Computed values

r²SCAN molecular dynamics predicts that the recoil ejection of F from the surface of fluorinated α-Al2O3(0001), with 15.3 bridging F per nm², then modified (O replaced by 2 F: 0.7 per nm²) (kick along the outward normal to the F atom, which has 1 F-Al bond to the surface and is outermost, 1.37 nm² cell at 0 K) (remark: not checked against measurements) has a residual outward E_k of escaped F (est., E_recoil = 8.38 eV) of 0.10 eV and a residual outward E_k of escaped F (est., E_recoil = 10.15 eV) of 2.33 eV. DFT-HSE06 gives interstitial O near the interfaces of the HfO2/SiO2/Si(110) structure (4.1 Å into the amorphous HfO2 from interface 3, the second interface of SiO2 with HfO2, bonded to 2 Hf + 1 O at charge 0, bonded to 3 Hf at charge -2, Fermi level at the VBM of Si, against O2 molecules) (remark: one site in one model; not checked against measurements) an E_form(q = 0) of 0.61 eV. LDA on r²SCAN+rVV10 geometries predicts that a shorted capacitor of polar (Pca21) HfO2 (001) between W(110) electrodes (8 cation planes thick, bcc W strained to fit the film, abrupt single-domain model, polarization counted from cubic fluorite, with 1 O removed for each outermost cation at its top interface, polarized away from the top interface) (remark: the same calculation in HSE06 missed its lab check) has an electron injection barrier at the electrode from which the polarization points away of 1.37 eV, an electron Schottky barrier height with polarization pointing toward the interface of 1.99 eV, a p-type Schottky barrier with polarisation pointing away from the interface of 2.97 eV and a Schottky barrier for holes Φ_Bp (P toward the contact) of 2.35 eV. RPBE on rescaled r²SCAN geometries predicts that an unsupported 1.12-nm-thick nanosheet with (100) faces, made of orthorhombic PdSi [Pnma] (16 atomic layers, both faces Si-terminated and cut 0.97 Å above the next Pd layer, 300 K, current along [010]) (remark: not checked against measurements) has a ballistic conductance per unit width at E − E_F = -0.2 eV of 6.67 G₀/nm, a ballistic conductance per unit width at E − E_F = -0.1 eV of 6.45 G₀/nm, a ballistic conductance per unit width at E − E_F = +0.1 eV of 5.31 G₀/nm and a ballistic conductance per unit width at E − E_F = +0.2 eV of 5.00 G₀/nm. r²SCAN+rVV10 predicts that the reaction GaMe3 → GaMe2* + Me* (dissociative adsorption) on bare monoclinic ZrO2(-111) (1.33 nm² cell) (remark: the saddle may be that of another motion) has a computed transition-state bandgap of the thin slab with surface states included of 3.04 eV. LAK on r²SCAN geometries gives an H atom (of a hydroxyl; nearest O at 0.967 and 2.25 Å; its O has Ga at 1.89 Å (which has 4 O), Ga at 2.10 Å (6 O)) at interstitial H (charge -1; as a hydroxyl; nearest metals Ga at 2.4 Å, Ga at 2.5 Å, Ga at 2.8 Å, Ga at 3.0 Å and Ga at 3.2 Å) in amorphous ternary oxide containing gallium and zinc in a mole ratio of 5 to 1 (remark: such values missed their lab check, which had only other elements; a learned potential made the glass; metals trap two of the electrons; includes a lasting rearrangement of the glass) an electric quadrupole coupling constant C_Q of the ²H nucleus of 0.295 MHz and a quadrupole asymmetry parameter η of 0.08. LAK on r²SCAN geometries predicts that Si3Ge (P-4m2) with Bi on 1.04% of the Si sites (3.8×10²⁰ cm⁻³) (ordered alloy, periodic array of neutral dopants, site beside 2 Si and 2 Ge, at the undoped r2SCAN lattice, site symmetry mm2, no spin-orbit coupling) (remark: the same calculation in HSE06 missed its lab check; another form is close in energy, and other methods may prefer it) has a computed Δ(E_C − E_V) of the pristine host with the same density n of jellium-compensated electrons of 0.003 eV. PBEsol (partly with r²SCAN force constants) + T-matrix and Boltzmann transport predicts that a substitutional I impurity in diamond-cubic Ge (charge +1, no free-carrier scattering, 1e20 defects/cm³) (remark: the same calculation in r2SCAN missed its lab check on dopants that give free carriers; rough, as its electronic state depends on the k-points; the host's gap nearly or wholly closes in this functional; the force constants are rough) has a lattice thermal conductivity κ_L at 200 K of 30.1 W m-1 K-1, a lattice thermal conductivity κ_L at 400 K of 18.3 W m-1 K-1 and a lattice thermal conductivity κ_L at 600 K of 13.2 W m-1 K-1. DFT-HSE06 predicts that B at the Si position neighboring an interstitial Na atom in α-quartz SiO2 [P3221] (charge +1, spin 1/2, about C1 symmetry, nucleus: O with 2 Si at 1.60 to 1.62 Å, 2.5 Å from the atom with the most spin) (remark: not fully relaxed) has a ¹⁷O HFC principal value A_ii (lowest in magnitude) of -5.81 MHz, a ¹⁷O principal hyperfine coupling constant (middle by magnitude) of -5.94 MHz, a principal component of A(¹⁷O) with the largest absolute value of -39.2 MHz and an A_iso^core(¹⁷O) of 8.78 MHz. DFT-r2SCAN gives a Ga atom (bonded to 4 O; 3.16 Å from the defect) at interstitial H (charge +1; as a hydroxyl; nearest metals Ga at 2.5 Å, In at 2.6 Å, Ga at 2.7 Å, In at 2.9 Å and Ga at 2.9 Å) in amorphous multicomponent oxide with In, Ga and Zn cations in a mole ratio of 2:3:1 (remark: such values missed their lab check; a learned potential made the glass) a ⁷¹Ga QCC (C_Q) of 20.0 MHz and a quadrupole asymmetry parameter η of 0.50. rev-vdW-DF2 predicts that a single Y adatom on bare tetragonal W2N(001), of the β-Mo2N type (remark: the surface is metastable, as it has a lower form) has a shortest adatom–N bond length at the global-minimum site of 2.20 Å, a z_ad − z_top(clean) at the lowest-energy site of 1.90 Å, a net atomic charge from Bader analysis at the most stable site of 1.16 e and an abs(m_s) of the adatom from Hirshfeld partitioning, lowest-energy adsorption site of 0.00 μB. PBEsol ΔSCF on r²SCAN+rVV10 geometries predicts that a surface Si atom (bonded to 3 N, and to O of the adsorbate; 0.3 Å below the adsorbate-free surface's top heavy atom; Si-N 1.69 to 1.78 Å, Si-adsorbate O 1.68 Å) beside intact adsorbed Mo(CO)6 on bare (0001) β-Si3N4 (coverage 0.67 per nm²) (remark: its lab check passed, but had no case like this; the surface is metastable, as it has a lower form; at best metastable, as a reacted form is lower) has a Si 2p3/2 binding energy (referenced to the vacuum level of the adsorbate-free surface, calibrated to one measured line) of 107.75 eV and a Si 2p3/2 chemical shift referenced to the substrate's own Si 2p3/2 line of 1.03 eV. r²SCAN+rVV10//rev-vdW-DF2 predicts that Rh(acac)(CO)2(ads) → Rh(CH3C(O)CHC(CH2)O)(CO)2(ads) + H(ads) on Rh(111) at a preadsorbed CH3 coverage of 6.4 nm⁻² (1.57 nm² cell, acac: acetylacetonate) (remark: the same calculation in rev-vdW-DF2 missed its lab check on clean surfaces' barriers; the barrier may be too high, as the path starts above the reactants' lowest state; any barrier to entering the layer is left out; the slab's lower magnetic state isn't used) has an apparent activation energy relative to the gas-phase reactant of -1.80 eV. PBEsol on HSE06 geometries gives Ta at the Ga position in zincblende GaP (charge 0, spin 1, about Td symmetry, nucleus: P with 3 Ga at 2.37 Å and 1 Ta at 2.42 Å, 2.42 Å from the atom with the most spin, mean of 4 alike) (remark: the isotropic part lacks core polarization; in a test radical the isotropic part was over 25% off the all-electron value) a ³¹P Fermi contact hyperfine constant of -39.0 MHz and an anisotropic part of the ³¹P hyperfine tensor, (A∥ − a_iso)/2 of -1.47 MHz. B3LYP-D4/C-PCM gives the reaction of Al(OH)F(H2O)–OAl(OH)2(H2O) (model compound for Al2O3) with HF and the H3O⁺ ion that cleaves the Al–O linkage in water (3 further explicit waters, etchant at 1 mol/L, its parts already together, a path on which the metal first binds the new group) (remark: this method missed its lab check; the metal has fewer neighbors than in many solids, so may react far more easily than its film; the metal may hold too few waters; ωB97M-V's barriers on metals are below measured ones; forms with a further bridge, which can be much lower, were left out) a rise in G at 25 °C evaluated between the same two points as the ωB97M-V barrier of 20.7 kJ/mol. DFT-r2SCAN predicts that an O atom (bonded to 4 In; 3.00 Å from the defect) at an O vacancy holding two H (charge +2; as one H on metal and a hydroxyl; the missing O was bonded to 4 In; nearest metals In at 2.1 Å, In at 2.1 Å, In at 2.4 Å, In at 2.6 Å and In at 3.5 Å) in In2O3 in the amorphous state (remark: such values missed their lab check; a learned potential made the glass) has a ¹⁷O C_Q of 1.15 MHz and a quadrupole asymmetry parameter η of 0.72. harmonic transition-state theory on r²SCAN+rVV10//rev-vdW-DF2 gives the reaction CoCp(CO)2* → CoCp(CO)* + CO* on Si-terminated CoSi2(111) precovered with 6.1 Co per nm² (1.49 nm² cell) (remark: the same calculation in rev-vdW-DF2 missed its lab check on clean surfaces' barriers; may include the slab's own magnetism; may be too fast, as any rise to the separated fragments isn't counted) a reactive sticking coefficient at 300 °C (log10) of 0.0. DFT-r2SCAN gives Be on Al's site next to Si on Al's site in wurtzite AlN [P63mc] (charge 0, C1 symmetry, atom: the defect's Be, with 4 N as neighbours) an on-site force constant along the stiffest axis (all other atoms fixed) of 10.8 eV/Å², a self-force constant along the middle principal axis with the rest of the lattice frozen of 10.4 eV/Å² and a minimum principal value of the onsite force-constant tensor Φ_ii (all other atoms clamped) of 6.74 eV/Å². DFT-r2SCAN predicts that hexagonal InP [P63mc] (wurtzite structure, in shear on (0001) along [1-100], other stresses relaxed) has a d(In–P) of the most stretched bond at shear strain γ = 0% of 2.564 Å, a d(In–P) of the most stretched bond at shear strain γ = 1.4% of 2.564 Å, a d(In–P) of the most stretched bond at shear strain γ = 3.5% of 2.564 Å, a d(In–P) of the most stretched bond at shear strain γ = 7% of 2.568 Å, a d(In–P) of the most stretched bond at shear strain γ = 10.5% of 2.573 Å and a d(In–P) of the most stretched bond at shear strain γ = 14% of 2.582 Å. LAK on r²SCAN geometries gives an O atom (bonded to 1 Ga and 2 Zn; 2.90 Å from the defect) at an O vacancy (charge 0; the missing O was bonded to 2 Ga and 1 Zn; nearest metals Ga at 1.3 Å, Ga at 1.5 Å, Zn at 2.6 Å, Zn at 3.1 Å and Zn at 3.1 Å) in amorphous ternary oxide containing gallium and zinc in a mole ratio of 1 to 5 (remark: such values missed their lab check; a learned potential made the glass) a ¹⁷O C_Q of 3.66 MHz. RPBE predicts that diffusion of the pair of substitutional Ti and a vacancy on Al sites in bulk CsCl-type IrAl (remark: not checked against measurements) has a migration activation energy of 3.28 eV. DFT-r2SCAN gives Al at the Ga position neighboring Si at the Ga position in monoclinic Ga2O3 (charge +1, at a 6-fold site of Ga and a 4-fold site of Ga, Cs symmetry, local vibrational mode: the 4th highest of 4, mostly of atoms other than the defect's Si and Al) (remark: may lie within the host's longitudinal optical band) a fraction of the mode's kinetic energy on one O atom 1.66 Å from the defect Si atom of 0.36, a highest single-atom kinetic energy fraction of the mode among 3 O neighbors at 1.65 Å from the defect Si atom of 0.18, a kinetic energy distribution (KED) fraction for the 2nd most contributing of 3 O atoms located 1.65 Å from the defect Si of 0.18 and a mode kinetic energy fraction on O at 1.65 Å from the defect Si atom (3rd highest value among 3 such neighbors) of 0.17. detailed balance with unit sticking on optB88-vdW//rev-vdW-DF2 predicts that the NH3 adsorbate on the Al/Ru-terminated RuAl(110) facet (remark: the same calculation in rev-vdW-DF2 missed its lab check on binding energies) has a log10 of the thermal desorption rate constant k_des in s⁻¹ at 200 °C of 5.0, a log10 of the thermal desorption rate constant k_des in s⁻¹ at 300 °C of 6.7 and a log10 of the thermal desorption rate constant k_des in s⁻¹ at 400 °C of 7.9. DFT-HSE06 gives Si at the Hf position neighboring W at the Hf position in monoclinic HfO2 [P21/c] (charge 0, spin 1, about C1 symmetry, nucleus: Si with 4 O at 1.65 to 1.72 Å, part of the defect, 3.65 Å from the atom with the most spin) (remark: the isotropic part lacks core polarization) a ²⁹Si A-tensor principal component of least magnitude of -9.22 MHz, a ²⁹Si A-tensor principal component of second-largest magnitude of -9.48 MHz and a largest-magnitude principal component of A(²⁹Si) of -11.1 MHz. rev-vdW-DF2 gives Ag in place of one Mo atom in the top plane of the Mo(111) surface (remark: this method missed its lab check on pure metals) a formation energy of substitutional Ag on the Mo site (referenced to the elemental solids) of -0.24 eV and an energy of the impurity at this site relative to the same kind of site 5.2 Å deep (negative means more stable here) of -2.40 eV. DFT-HSE06 predicts that Y at the Pb position in orthorhombic perovskite ZrPbO3 [Pbam] (on the 4h site with 8 O neighbours at a mean 2.73 Å) (remark: the host's gap is unsure; the carriers may be the host's own; this method missed its lab check) has a (+1/−1) level's depth below the conduction band minimum of 0.33 eV. DFT-r2SCAN predicts that an interstitial H atom neighboring an O interstitial in hexagonal La2O3 (charge +1, at a 6-fold site of O, C1 symmetry) has a H-O bond distance at the defect site of 0.972 Å, a H...O separation between the hydrogen of the defect and the closest acceptor it points towards of 2.053 Å, an O–O bond length at the defect of 1.460 Å and a total spin moment m_spin of 0 μB. B3LYP-D4/C-PCM predicts that the oxidation of the Si–H bond in the silicon cluster model Si(SiH3)3–H by aqueous HOCl (3 further explicit waters, etchant at 1 mol/L, one-step oxidation) (remark: this method missed its lab check; only the oxidant's O transfer was searched, and its Cl transfer may be much faster) has a rise in G at 25 °C evaluated between the same two points as the ωB97M-V barrier of 114.8 kJ/mol. DFT-r2SCAN gives a free-standing [100] nanowire (d = 0.61 nm) of cubic TaN [Fm-3m] (12 atoms per repeat, as Ta6N6) (remark: partly reconstructed from the ideal cut) an average change in bond distances from the unrelaxed bulk cut to the optimized geometry of 1.8 % and a maximum internuclear distance across the wire of 4.9 Å. harmonic transition-state theory on rev-vdW-DF2 predicts that CH3OH* → CH3O* + H* on Ru(10-15) with 2.2 trimethylenemethane units per nm² preadsorbed (1.35 nm² cell, tmm: trimethylenemethane) (remark: this method missed its lab check on clean surfaces' barriers; the layer has a lower arrangement that the search missed; counts from the reactant's rearranged layer; the top may be too high, as its layer is in a higher form than the reactant's; the search may have missed a lower arrangement of the layer; any barrier to entering the layer is left out) has a log10(s_r) at 300 °C, with s_r the reactive sticking coefficient without blocking by the layer of -0.1. rev-vdW-DF2 predicts that SiH3CH3* on PF3-precovered Ni-terminated δ-Ni2Si(100) (cell axes ordered b < a < c, 2.9 PF3 per nm²) (1.05 nm² cell) (remark: this method missed its lab check on clean surfaces; it may split as it lands) has an adsorption energy (negative values indicate binding) of -1.64 eV and a change in E_ads with respect to the pristine surface (positive = less strongly bound) of 0.16 eV. r²SCAN molecular dynamics predicts that the recoil ejection of Si from the surface of 4H-SiC(000-1), with one H on each top C atom (kick along the outward normal to the Si atom, which has 4 Si-C bonds to the surface and lies 1.70 Å below the highest atom, 0.98 nm² cell at 0 K, one trajectory after a recoil of 17.81 eV) has a largest force drawing Si back toward the surface of 6.82 eV/Å, a height gained by the silicon atom at the force maximum of 0.63 Å, an ejection angle from the surface normal as the Si clears the surface of 23 degrees, an E_kin,∥(Si) on clearing the surface of 0.05 eV, a slab KE as Si clears the surface of 2.35 eV and a largest substrate-atom displacement u_max at the instant the emitted Si gets clear of 1.61 Å.